Calculated properties

When an O atom (bonded to 2 Ga and 1 Zn; 3.02 Å from the defect) at an O vacancy (charge 0; the missing O was bonded to 3 Ga; nearest metals Ga at 1.5 Å, Ga at 1.5 Å, Ga at 2.4 Å, Ga at 2.9 Å and Ga at 3.3 Å) in non-crystalline Ga-Zn oxide of metal composition Ga:Zn = 5:1 is calculated with LAK on r²SCAN geometries (remark: such values missed their lab check; a learned potential made the glass), the ¹⁷O NMR quadrupolar coupling parameter C_Q is 6.01 MHz.
When an O atom (bonded to 3 Zn; 2.99 Å from the defect) at an O vacancy (charge +2; the missing O was bonded to 1 Ga and 3 Zn; nearest metals Zn at 2.1 Å, Zn at 2.3 Å, Zn at 2.5 Å, Ga at 3.1 Å and Zn at 3.3 Å) in non-crystalline Ga-Zn oxide of metal composition Ga:Zn = 1:2 is calculated with HSE06 on r²SCAN geometries (remark: such values missed their lab check; a learned potential made the glass; includes a lasting rearrangement of the glass), the ¹⁷O NMR quadrupolar coupling parameter C_Q is 6.19 MHz.